## Be2Hg2ZnS5 in #119, -2.4% uniaxial strain along [110]
PBEsol results
remark: without LO-TO splitting
highest optical phonon frequency at Γ: 571 cm^-1

## ZrCuAl2 in #123
PBEsol results
mean atomic volume: 16.0 Å^3/atom

## Hf2MoPd in #123
PBEsol results
N(E) within ~0.2 eV of E_F: 0.663 states/eV per atom
mean carrier speed at the Fermi energy: 4.127 10⁵ m/s
Hill-averaged shear modulus G_H: 64.94 GPa
isotropic Young's modulus in the Voigt–Reuss–Hill (VRH) scheme: 172.8 GPa
elastic stiffness constant C11: 267.3 GPa
elastic stiffness constant C12: 135.1 GPa

## tantalum(III) nitride in #63
HSE12 results
N(E) within ~0.4 eV of E_F: 0.175 states/eV per atom

## NbWMo2 in #123
PBEsol results
B_0: 268 GPa

## GeSiO3 in #148
PET-OMat-S (machine-learned potential) results
remark: without LO-TO splitting
highest optical phonon frequency at Γ: 786 cm^-1

## TiRh3 in #221, +3% uniaxial strain along [111]
BEEF-vdW results
remark: without LO-TO splitting
highest optical phonon frequency at Γ: 224 cm^-1

## Fr2Tl2I3Br in #6, -1% uniaxial strain along [001]
r2SCAN results
lowest optical phonon frequency at Γ (imaginary shown as negative): 10.61 cm^-1